DFT results

compound	system	functional	remark	C 1s core-level binding energy (CLBE, from the surface's pre-adsorption vacuum level, aligned to one measured peak) [eV]
SiO2(101) (α-cristobalite, single SiOH: 4.9 nm⁻²)	C atom (in a molecule with no bond to the surface; bonded to O and 2 C; one of 4 alike) of intact adsorbed Ni(acac)2, adsorbed at an areal density of 0.61/nm²	PBEsol ΔSCF on r²SCAN+rVV10 geometries	its lab check passed, but had no case like this; less sure, as electrons probably drifted into a level that the hole pulls down	292.45
Si(111) with CH3 chemisorbed on all top-layer Si atoms, one per atom	surface C atom (bonded to 2 H and Si, and to Ru of the adsorbate; 0.1 Å above the adsorbate-free surface's top heavy atom) beside reacted RuO4 (split into HORu (with H from the slab, on C) and 3 × O (on Si)), adsorbed at an areal density of 0.87/nm²	r²SCAN ΔSCF on r²SCAN+rVV10 geometries	its lab check passed, but had no case like this; other products may be lower	287.08